r²SCAN (our DFT code, free layers: 2, k points: 12, layers: 4) run on oxygen adsorbed on +4.8%-strained Ni(111) with a subsurface Cu layer (remark: may be unconverged) finished: change in work function at 1/4 ML = 0.81 eV
r²SCAN (our DFT code) run on oxygen on Ni(111) at +8% strain (remark: may be unconverged) finished: change in work function at 1/4 ML = 0.62 eV
r²SCAN (VASP, four layers) run on adsorbed oxygen on a single-layer Co skin on Ir(111) (remark: may be unconverged) finished: change in work function at 1/4 ML = 0.53 eV
r²SCAN (our DFT code) run on oxygen on -2%-strained Re_ML/Ir/Pd(111) (remark: may be unconverged) finished: change in work function at 1/4 ML = 0.00 eV
HSE06 (VASP) run on adsorbed oxygen on a single-layer Ti skin on Re(0001) (remark: may be unconverged) finished: change in work function at 1/4 ML = 0.36 eV
r²SCAN (our DFT code) run on oxygen adsorbed on -2%-strained Re(0001) with a subsurface Pd layer (remark: may be unconverged) finished: change in work function at 1/4 ML = -0.01 eV
r²SCAN (our DFT code) run on oxygen adsorbed on +1%-strained Re(0001) with a subsurface Pt layer (remark: may be unconverged) finished: change in work function at 1/4 ML = -0.08 eV
r²SCAN (our DFT code) run on oxygen on a monolayer of Ir on Rh on Ir(111) (remark: may be unconverged) finished: change in work function at 1/4 ML = 0.42 eV
r²SCAN (our DFT code) run on oxygen on a monolayer of Fe on Ni(111) (remark: may be unconverged) finished: change in work function at 1/4 ML = 0.48 eV
r²SCAN (our DFT code) run on hafnium (0001) surface with adsorbed O atoms (remark: may be unconverged) finished: change in work function at 1/4 ML = -0.18 eV
r²SCAN (our DFT code) run on atomic oxygen on a +6.5% strained Re(0001) surface (remark: may be unconverged) finished: change in work function at 1/4 ML = -0.13 eV